{"formula": "BiGaZn2O6", "sg": "R3", "xc": "DFT (LDA)", "calculated band gap [eV]": 0.36}
{"formula": "CABB double perovskite", "xc": "TASK", "harmonic average of the effective mass of holes over crystal directions [mₑ]": 0.395}
{"formula": "Ir2RuSi2", "sg": "P-3m1", "xc": "DFT-r2SCAN", "lattice parameter a [angstrom]": 3.973, "cell parameter along the c axis [angstrom]": 5.115, "density ρ [g/cc]": 12.86, "⟨d_NN⟩ [angstrom]": 2.412}
{"formula": "GaInS2", "sg": "P3m1", "xc": "DFT (LDA)", "harmonic average of the effective mass of holes over crystal directions [mₑ]": 0.270, "VRH shear modulus G [GPa]": 20.82, "Hill-averaged Young's modulus [GPa]": 52.23, "second-order elastic constant C11 [GPa]": 98.52, "second-order elastic constant C12 [GPa]": 31.88}
{"formula": "AuTa", "sg": "Cmmm", "xc": "vdW-DF2", "calculated band gap [eV]": 0.00}
{"formula": "SrSe4", "sg": "Cmmm", "xc": "TM", "average DOS within approximately ±0.2 eV of the Fermi level [states/eV per atom]": 0.521}
{"formula": "SnBi12O20", "sg": "I23", "case": "[111] axis strained uniaxially by -1.2%", "xc": "DFT-PBEsol", "lowest zone-center optical phonon frequency (negative if imaginary) [cm^-1]": 47.02}
{"formula": "Ba3Sb2O8", "sg": "R-3m", "case": "-2.4% equibiaxial strain in (0001)", "xc": "DSH", "calculated band gap [eV]": 6.50}
{"formula": "Mo7Ag", "sg": "P4/mmm", "xc": "EAM (force field)", "average volume per atom [Å^3/atom]": 15.9}
{"formula": "Sc2TiRh3", "sg": "P4/mmm", "xc": "PET-OMat-S (machine-learned potential)", "VRH shear modulus G [GPa]": 40.77, "Hill-averaged Young's modulus [GPa]": 111.7, "second-order elastic constant C11 [GPa]": 184.0, "second-order elastic constant C12 [GPa]": 120.2, "second-order elastic constant C13 [GPa]": 127.7, "second-order elastic constant C33 [GPa]": 172.1}
{"formula": "InCo", "sg": "Pm-3m", "case": "at the lattice parameters of RhIn", "xc": "DFT-HSE06", "remark": "without LO-TO splitting", "maximum zone-center phonon frequency (no LO-TO splitting) [cm^-1]": 172}
{"formula": "HP-bismuth(III) oxide", "case": "(10-10) in-plane biaxial strain of +1.6%, no out-of-plane cell relaxation", "xc": "DFT-r2SCAN", "⟨d_NN⟩ [angstrom]": 2.118, "shortest Bi–neighbor distance in the first coordination shell [angstrom]": 2.109, "largest Bi–ligand distance in the first coordination shell [angstrom]": 2.452}
{"formula": "CdAgCuGeS3Se", "sg": "P1", "xc": "DFT-HSE06", "formation enthalpy [eV per atom]": -0.47}
{"formula": "FeCaSrBaO5", "sg": "Imm2", "xc": "DFT-r2SCAN", "avg. distance from Ca to its 7 NNs [angstrom]": 2.450}
{"formula": "Cd6Te4SSe", "sg": "Cm", "xc": "DFT-r2SCAN", "average volume per atom [Å^3/atom]": 32.3}
{"formula": "B5N4P", "sg": "I-4m2", "xc": "DFT-PBEsol", "average volume per atom [Å^3/atom]": 6.9}